Calculated properties

With r²SCAN, we obtain for tantalum dioxide (space group #88) ([110], [001] shear strain component = +3%) a lowest Γ-point phonon frequency excluding acoustic modes (imaginary reported as negative) of 54.57 cm^-1.
Calculations on TaCo4Al5 (space group #123) with MACE-MPA-0 (machine-learned potential) yield a lowest Γ-point phonon frequency excluding acoustic modes (imaginary reported as negative) of 78.15 cm^-1.
With GGA-PBEsol, we obtain for LaMn3O4 (space group #223) a single-crystal elastic constant C44 of 90.47 GPa, a maximum local spin moment of 2.887 μ_B, a Poisson's ratio (Voigt–Reuss–Hill average) of 0.260, a longitudinal acoustic velocity (polycrystalline average) of 5.546 km/s, a polycrystalline transverse sound velocity of 3.159 km/s and a Debye temperature (elastic) of 463.3 K.
Calculations on V3GeO8 (space group #71) with GGA-PBEsol yield a density of states within about 0.4 eV of the Fermi energy of 0.455 states/eV per atom, an electron spin polarization in an energy window around EF of 85.18 % and a maximum local spin moment of 1.156 μ_B.